Computed values

r2SCAN+rVV10 run on NaAlBi2 (P-421m, tetragonal), spin-restricted finished: calculated least direct gap = 0.85 eV
hybrid DFT (HSE06) run on RbBa3CrTiRu2O12 (Cmme, orthorhombic) finished: calculated least direct gap = 0.95 eV
hybrid DFT (HSE06) run on As2Se3 (C2/m, monoclinic) finished: calculated least direct gap = 0.70 eV; vs measured: As2Se3 (phase not stated): smallest direct gap 2.0 eV (single crystal, 300 K, optical absorption)
hybrid DFT (HSE06) run on NbO(PO4) (P41212, tetragonal) finished: calculated least direct gap = 4.17 eV
r2SCAN+rVV10 run on Mg2WSe4 (P3m1) finished: calculated least direct gap = 0.11 eV
r2SCANh run on Mg2WH8 (I-42m, tetragonal) finished: calculated least direct gap = 3.69 eV, density = 4.24 g/cm³, energy above competing phases = -52 meV/atom
hybrid DFT (HSE06) run on ZnGa3ON3 (P1, triclinic) finished: calculated least direct gap = 2.65 eV
HSE06+D3 run on γ-In2Se3 (P61) finished: calculated least direct gap = 1.97 eV, calculated band gap with spin-orbit coupling = 1.88 eV, density = 5.62 g/cm³, energy above competing phases = -23 meV/atom; vs measured: band gap 1.81 eV (γ), band gap 2.0 eV (γ, approximate); In2Se3 (P63/mmc): density 5.67 g/cm³
r2SCAN+rVV10 run on PtGa2SiS6 (P-1, triclinic) finished: calculated least direct gap = 1.15 eV
hybrid DFT (HSE06) run on NaMn6O8(PO4) (I41/acd) finished: calculated least direct gap = 2.69 eV, density = 4.61 g/cm³
DFT (r2SCAN) run on BaScP2 (Cmme) finished: calculated least direct gap = 0.13 eV
hybrid DFT (HSE06) run on NaCdP (P4/nmm, tetragonal) finished: calculated least direct gap = 0.92 eV
hybrid DFT (HSE06) run on NaCdOF (P4/mmm, tetragonal) finished: calculated least direct gap = 3.65 eV, calculated band gap with spin-orbit coupling = 1.50 eV
hybrid DFT (HSE06) run on Li24Zr6O19(O2)5 (Cm) finished: calculated least direct gap = 4.48 eV
hybrid DFT (HSE06) run on Cs3ReF8 (I4/mmm, tetragonal) finished: calculated least direct gap = 5.24 eV
hybrid DFT (HSE06) run on Gd2GeO5 (P21/c) finished: calculated least direct gap = 5.63 eV, calculated band gap with spin-orbit coupling = 5.62 eV
r2SCANh run on MgZnS2 (P41212, tetragonal) finished: calculated least direct gap = 4.09 eV, density = 2.90 g/cm³, energy above competing phases = 58 meV/atom
hybrid DFT (HSE06) run on Ag5(HF2)2F8 (C2/m, monoclinic) finished: calculated least direct gap = 2.67 eV
r2SCAN+rVV10 run on ZrTaV2Se6 (P1) finished: calculated least direct gap = 0.19 eV
hybrid DFT (HSE06) run on B2S3 (Cm, monoclinic) finished: calculated least direct gap = 3.50 eV
hybrid DFT (HSE06) run on Li11Nb12O36 (P1) finished: calculated least direct gap = 2.55 eV
r2SCAN+rVV10 run on Ga2GeTe4 (P212121, orthorhombic) finished: calculated least direct gap = 0.45 eV
DFT (r2SCAN) run on BaSrGa2Se5 (C2/c, monoclinic) finished: calculated least direct gap = 2.55 eV
r2SCAN+rVV10 run on InSnBSe5 (P-1, triclinic) finished: calculated least direct gap = 1.25 eV